Computed values

zinc-blende InSb (F-43m), (110) surface by RPBE → E_ads(C) from RPBE 4.86 eV